| Crystal | System | Theory | Remark | Result |
|---|---|---|---|---|
| bare W$_2$N(001) isostructural with tetragonal β-Mo$_2$N | reaction Ru(tmm)(CO)3 → C7H5O3Ru* + H* (by C-H scission, on the surface's metal atoms; Ru(tmm)(CO)3 = tricarbonyl(trimethylenemethane)ruthenium), 1.46 nm² cell, gas at 10 Pa | transition-state theory on rev-vdW-DF2//r²SCAN+rVV10 | this method missed its lab check on sticking probabilities; assumes that the H is carried off; its electronic state is in doubt; the adsorbed molecule has a nearly broken bond; the slab has a lower form | log10 of the net rate per site in s⁻¹ at 150 °C, for this reaction in the absence of competing ones 4.2; log10 of the net rate per site in s⁻¹ at 250 °C, for this reaction in the absence of competing ones 4.2; log10 of the net rate per site in s⁻¹ at 350 °C, for this reaction in the absence of competing ones 4.1; log10 of the net rate per site in s⁻¹ at 450 °C, for this reaction in the absence of competing ones 4.1 |
| bare Cu(111) | reaction C4H10O3P* → C4H9* + HO3P* at a full inhibitor layer of butylphosphonic acid (bound by BuPO3H2 → PC4H10O3* + ½ H2; 5.4 per nm²), 1.48 nm² cell | transition-state theory on rev-vdW-DF2//r²SCAN+rVV10 | r2SCAN+rVV10 missed its lab check on layers' densities and losses; a higher saddle may lie on the way; a surface atom is also pulled from its site; faster ways of decomposing weren't searched; other bonds change too; the product can fall back, so it assumes a further step that takes 1 s; the products may lie far above their lowest places; with estimated vibrations | log10 of the net rate per site in s⁻¹ at 150 °C, for this reaction in the absence of competing ones -29.6; log10 of the net rate per site in s⁻¹ at 250 °C, for this reaction in the absence of competing ones -24.0 |
| clean TiN (100) facet | reaction [C5H7O2]* + Mo(cht)(CO)3 → [C5H7O2]Mo(cht)(CO)2* + CO (Mo(cht)(CO)3 = tricarbonyl(cycloheptatriene)molybdenum) at a full inhibitor layer of acetylacetone (enol) (bound by Hacac → C5H7O2* + ½ H2; 3.4 per nm²), less one molecule per cell,, 1.78 nm² cell, gas at 10 Pa | transition-state theory on r²SCAN+rVV10 | not checked against measurements; a spectator ligand has slipped on or left its metal; with estimated vibrations | log10 of the net rate per site in s⁻¹ at 150 °C, for this reaction in the absence of competing ones -16.0; log10 of the net rate per site in s⁻¹ at 250 °C, for this reaction in the absence of competing ones -13.5; log10 of the net rate per site in s⁻¹ at 350 °C, for this reaction in the absence of competing ones -11.8 |
| bare Pt(111) surface | reaction Hf(NMe2)4 → C8H23HfN4* + H* (by C-H scission; Hf(NMe2)4 = tetrakis(dimethylamido)hafnium) at a full inhibitor layer of acetic acid (bound by AcOH → C2H3O2* + ½ H2; 7.2 per nm²), 1.67 nm² cell, gas at 10 Pa | transition-state theory on r²SCAN+rVV10 | not checked against measurements; a product has no bond to the surface, and might desorb; an inhibitor lifts off the surface, over an unknown barrier; an unconfirmed saddle; assumes that the H is carried off; includes a rearrangement of the surface; the inhibitors move aside, over an unknown barrier; with estimated vibrations | log10 of the net rate per site in s⁻¹ at 150 °C, for this reaction in the absence of competing ones -8.3; log10 of the net rate per site in s⁻¹ at 250 °C, for this reaction in the absence of competing ones -7.9; log10 of the net rate per site in s⁻¹ at 350 °C, for this reaction in the absence of competing ones -7.5 |
| bare W(110) surface | reaction [C2H6N]* + HfI4 → I* + [C2H6N]HfI3 at a full inhibitor layer of bis(dimethylamino)dimethylsilane (bound by SiMe2(NMe2)2 → SiC4H12N* + C2H6N*; 1.3 per nm²), 1.48 nm² cell, gas at 10 Pa | transition-state theory on r²SCAN+rVV10 | not checked against measurements; an unconfirmed saddle; with estimated vibrations | log10 of the net rate per site in s⁻¹ at 250 °C, for this reaction in the absence of competing ones -3.9; log10 of the net rate per site in s⁻¹ at 350 °C, for this reaction in the absence of competing ones -3.6 |
| amorphous SiO$_2$ with 4.1 OH per 100 Å² of surface | reaction O-H* + LaCp3 → O-La(C5H5)2* + CpH (LaCp3 = tris(cyclopentadienyl)lanthanum) at a full inhibitor layer of (dimethylamino)trimethylsilane (bound by SiMe3(NMe2) + H* → SiC3H9* + C2H7N; 2.8 per nm²), less one molecule per cell,, 1.45 nm² cell, gas at 10 Pa | transition-state theory on HSE06-D3(BJ)//r²SCAN+rVV10 | not checked against measurements; one patch of a glass that a learned potential made; the slab has a lower form; with estimated vibrations | log10 of the net rate per site in s⁻¹ at 150 °C, for this reaction in the absence of competing ones 0.7; log10 of the net rate per site in s⁻¹ at 250 °C, for this reaction in the absence of competing ones 0.2; log10 of the net rate per site in s⁻¹ at 350 °C, for this reaction in the absence of competing ones -0.2 |
| a-MoO$_3$ with 4.1 OH/nm² (Mo native oxide model) | reaction O-H* + Hf(MeCp)2Me2 → O-Hf(MeCp)Me2* + MeCpH (Hf(MeCp)2Me2 = dimethylbis(methylcyclopentadienyl)hafnium), 1.46 nm² cell, gas at 10 Pa | transition-state theory on HSE06-D3(BJ)//r²SCAN+rVV10 | r2SCAN+rVV10 missed its lab check on sticking probabilities; an upper limit; from a constrained structure, not a true saddle; one patch of a glass that a learned potential made; with estimated vibrations | log10 of the net rate per site in s⁻¹ at 150 °C, for this reaction in the absence of competing ones -6.7; log10 of the net rate per site in s⁻¹ at 250 °C, for this reaction in the absence of competing ones -5.8; log10 of the net rate per site in s⁻¹ at 350 °C, for this reaction in the absence of competing ones -5.1; log10 of the net rate per site in s⁻¹ at 450 °C, for this reaction in the absence of competing ones -4.6 |
| amorphous HfO$_2$ with 6.7 OH per 100 Å² of surface | reaction O-H* + HfCp(OMe)3 → O-Hf(C5H5)(OMe)2* + MeOH (HfCp(OMe)3 = (cyclopentadienyl)trimethoxohafnium) at a full inhibitor layer of butanethiol (bound by BuSH + OH* → C4H9S* + H2O; 3.3 per nm²), 1.19 nm² cell, gas at 10 Pa | transition-state theory on HSE06-D3(BJ)//r²SCAN+rVV10 | not checked against measurements; a surface atom is drawn up, over an unknown barrier; an unconfirmed saddle; one patch of a glass that a learned potential made; with estimated vibrations | log10 of the net rate per site in s⁻¹ at 150 °C, for this reaction in the absence of competing ones -10.7; log10 of the net rate per site in s⁻¹ at 250 °C, for this reaction in the absence of competing ones -10.0; log10 of the net rate per site in s⁻¹ at 350 °C, for this reaction in the absence of competing ones -9.5 |
| amorphous Si3N4 with 4.3 NH2 and 4.3 NH per nm² | reaction N-H* + Ru(EtCp)2 → N-Ru(EtCp)* + EtCpH (Ru(EtCp)2 = bis(ethylcyclopentadienyl)ruthenium) at a full inhibitor layer of pinacolborane (bound by HBpin + H* → BC6H12O2* + H2; 1.7 per nm²), less one molecule per cell,, 1.16 nm² cell, gas at 10 Pa | transition-state theory on optB88-vdW//r²SCAN+rVV10 | not checked against measurements; its edge-sharing tetrahedra may be unusually reactive; one patch of a glass that a learned potential made; the slab has a lower form; with estimated vibrations | log10 of the net rate per site in s⁻¹ at 150 °C, for this reaction in the absence of competing ones -18.5; log10 of the net rate per site in s⁻¹ at 250 °C, for this reaction in the absence of competing ones -12.4; log10 of the net rate per site in s⁻¹ at 350 °C, for this reaction in the absence of competing ones -9.8 |
| hydroxylated wurtzite ZnO(0001), with 5.6 bridging OH per nm² | reaction Ru(dmbd)(CO)3 → RuC9H10O3* (in which the surface's O-H bond parts; Ru(dmbd)(CO)3 = tricarbonyl(2,3-dimethylbutadiene)ruthenium), 1.08 nm² cell, gas at 10 Pa | transition-state theory on rev-vdW-DF2//r²SCAN+rVV10 | this method missed its lab check on sticking probabilities; a lower, reacted state exists; the polar slab has an unscreened field; the product can fall back, so it assumes a further step that takes 1 s | log10 of the net rate per site in s⁻¹ at 150 °C, for this reaction in the absence of competing ones -6.4; log10 of the net rate per site in s⁻¹ at 250 °C, for this reaction in the absence of competing ones -8.4; log10 of the net rate per site in s⁻¹ at 350 °C, for this reaction in the absence of competing ones -9.8; log10 of the net rate per site in s⁻¹ at 450 °C, for this reaction in the absence of competing ones -10.8 |
| bare Ru(0001) surface | reaction C5H7N2* + H2 → IMe + H* at a full inhibitor layer of 1,3-dimethylimidazol-2-ylidene (bound by IMe → C5H7N2* + ½ H2; 3.8 per nm²), 1.57 nm² cell, gas at 10 Pa | transition-state theory on rev-vdW-DF2//r²SCAN+rVV10 | r2SCAN+rVV10 missed its lab check on layers' densities and losses; a barrierless path may exist; the loss may only thin the layer; the saddle may be that of another motion | log10 of the net rate per site in s⁻¹ at 150 °C, for this reaction in the absence of competing ones -7.0; log10 of the net rate per site in s⁻¹ at 250 °C, for this reaction in the absence of competing ones -3.9; log10 of the net rate per site in s⁻¹ at 350 °C, for this reaction in the absence of competing ones -2.0; log10 of the net rate per site in s⁻¹ at 450 °C, for this reaction in the absence of competing ones -0.9 |
| pristine NiSi(010) in the Pnma setting, where b is the smallest lattice parameter | reaction Ru(EtCp)2 → C14H17Ru* + H* (by C-H scission; Ru(EtCp)2 = bis(ethylcyclopentadienyl)ruthenium) at a full inhibitor layer of aniline (bound by aniline → C6H6N* + H*; 2.7 per nm²), less one molecule per cell,, 1.13 nm² cell, gas at 10 Pa | transition-state theory on optB88-vdW//r²SCAN+rVV10 | not checked against measurements; assumes that the H is carried off; crowded by its periodic images; the slab has a lower form; with estimated vibrations | log10 of the net rate per site in s⁻¹ at 150 °C, for this reaction in the absence of competing ones -2.2; log10 of the net rate per site in s⁻¹ at 250 °C, for this reaction in the absence of competing ones -0.1; log10 of the net rate per site in s⁻¹ at 350 °C, for this reaction in the absence of competing ones -0.3 |
| model of the native oxide film on cobalt, wurtzite CoO(0001) with bridging OH at a surface density of 5.7 nm⁻² | reaction [C4H9O3P]* + HfCl4 → Cl* + [C4H9O3P]HfCl3* at a full inhibitor layer of butylphosphonic acid (bound by BuPO3H2 → PC4H10O3* + H*; 2.8 per nm²), less one molecule per cell,, 1.40 nm² cell, gas at 10 Pa | transition-state theory on r²SCAN+rVV10 | not checked against measurements; from a constrained structure, not a true saddle; the product can fall back, so it assumes a further step that takes 1 s; with estimated vibrations | log10 of the net rate per site in s⁻¹ at 150 °C, for this reaction in the absence of competing ones -9.1; log10 of the net rate per site in s⁻¹ at 250 °C, for this reaction in the absence of competing ones -7.1; log10 of the net rate per site in s⁻¹ at 350 °C, for this reaction in the absence of competing ones -5.8 |
| 4H-SiC(0001), with one H on each top Si atom | reaction Si-H* + Hf(OtBu)4 → Si-OtBu* + HfH(OtBu)3 (Hf(OtBu)4 = tetrakis(tert-butoxo)hafnium), 1.56 nm² cell, gas at 10 Pa | transition-state theory on r²SCAN+rVV10 | this method missed its lab check on sticking probabilities; a lower path may exist; on the hexagonally stacked one of this polytype's two terraces; with estimated vibrations | log10 of the net rate per site in s⁻¹ at 150 °C, for this reaction in the absence of competing ones -34.2; log10 of the net rate per site in s⁻¹ at 250 °C, for this reaction in the absence of competing ones -28.9; log10 of the net rate per site in s⁻¹ at 350 °C, for this reaction in the absence of competing ones -25.3; log10 of the net rate per site in s⁻¹ at 450 °C, for this reaction in the absence of competing ones -22.6 |
| bare Mo(110) surface | reaction MoO2Cl2 → MoO2Cl* + Cl* at a full inhibitor layer of CF3C2H4SH (bound by CF3C2H4SH → C3H4SF3* + ½ H2; 5.9 per nm²), less one molecule per cell,, 1.54 nm² cell, gas at 10 Pa | transition-state theory on r²SCAN+rVV10 | not checked against measurements; from a constrained structure, not a true saddle; the rate leaves out the wait in a deeper state, so may be far too fast; the reference layer relaxed to a lower form; the top may be a constrained point on the way into the layer; the top of the way in, as none of the reaction's own was located; with estimated vibrations | log10 of the net rate per site in s⁻¹ at 250 °C, for this reaction in the absence of competing ones -2.6; log10 of the net rate per site in s⁻¹ at 400 °C, for this reaction in the absence of competing ones -2.1; log10 of the net rate per site in s⁻¹ at 550 °C, for this reaction in the absence of competing ones -1.8 |
| GaN(0001), with OH on three in four of the top Ga atoms and H2O on the rest | reaction O-H* + Ru(EtCp)2 → O-Ru(EtCp)* + EtCpH (Ru(EtCp)2 = bis(ethylcyclopentadienyl)ruthenium), 1.05 nm² cell, gas at 10 Pa | transition-state theory on optB88-vdW//r²SCAN+rVV10 | r2SCAN+rVV10 missed its lab check on sticking probabilities; a lower path may exist; the polar slab has an unscreened field; the slab has a lower form | log10 of the net rate per site in s⁻¹ at 150 °C, for this reaction in the absence of competing ones -17.9; log10 of the net rate per site in s⁻¹ at 250 °C, for this reaction in the absence of competing ones -14.8; log10 of the net rate per site in s⁻¹ at 350 °C, for this reaction in the absence of competing ones -12.6; log10 of the net rate per site in s⁻¹ at 450 °C, for this reaction in the absence of competing ones -11.0 |
| Cu2O(100) with 5.6 bridging OH per nm² (a model of copper's native oxide), carrying the product of O-H* + Ru(dmpd)2 → O-Ru(dmpd)* + Hdmpd | reaction Ru(dmpd)* + H2 → RuH* + Hdmpd, 1.43 nm² cell, gas at 10 Pa | transition-state theory on rev-vdW-DF2//r²SCAN+rVV10 | not checked against measurements; a bond of the adsorbed molecule is much longer than in the gas; a spin crossing wasn't calculated; the precursor's own reaction is doubtful; the product can fall back, so it assumes a further step that takes 1 s; the reference surface relaxed to a lower form | log10 of the net rate per site in s⁻¹ at 150 °C, for this reaction in the absence of competing ones -9.8; log10 of the net rate per site in s⁻¹ at 250 °C, for this reaction in the absence of competing ones -9.9; log10 of the net rate per site in s⁻¹ at 350 °C, for this reaction in the absence of competing ones -9.8; log10 of the net rate per site in s⁻¹ at 450 °C, for this reaction in the absence of competing ones -7.4 |
| amorphous RuO$_2$ film on Ru(0001) bearing 3.8 OH/nm² (model of the native oxide on Ru) | reaction AlMe3 → AlMe2* + Me* (AlMe3 = trimethylaluminium), 1.57 nm² cell, gas at 10 Pa | transition-state theory on r²SCAN+rVV10 | this method missed its lab check on sticking probabilities; a lower, reacted state exists; includes a change of the surface's moments; includes a rearrangement of the surface; no saddle was found; one patch of a glass that a learned potential made; the product can fall back, so it assumes a further step that takes 1 s | log10 of the net rate per site in s⁻¹ at 150 °C, for this reaction in the absence of competing ones 4.5; log10 of the net rate per site in s⁻¹ at 250 °C, for this reaction in the absence of competing ones 4.4; log10 of the net rate per site in s⁻¹ at 350 °C, for this reaction in the absence of competing ones 4.0; log10 of the net rate per site in s⁻¹ at 450 °C, for this reaction in the absence of competing ones 1.6 |